Calculated properties

Compound	Method	Remark	Shortest bond from adsorbate Co to surface Co [Å]	Shortest bond from adsorbate P to surface Co [Å]	Longest F-P bond length within the adsorbate [Å]
Co(PF3) adsorbed on Co(0001)	rev-vdW-DF2	a bond is so stretched that an adsorbate may be little more than its pieces; a ligand is bound by another atom than usual; some starts fell apart, so it may be short-lived	2.22	2.05	1.66